Simulation summary

We ran RPBE//rev-vdW-DF2 on cyclo[CH2CH2CH2CH2CH2CH2CHCH]_ads → cyclo[CH2CH2CH2CHCH2CH2CHCH]_ads + H_ads at the iridium (211) surface and found that its E_a from the adsorbed reactant is 1.13 eV and its transition-state energy referenced to the vapour-phase reactant is 0.01 eV.
We ran optB88-vdW//rev-vdW-DF2 on CH3C* dissociation into CH3* and C* on Rh(111) (remark: the same calculation in rev-vdW-DF2 missed its lab check) and found that its E_a from the adsorbed reactant is 1.72 eV.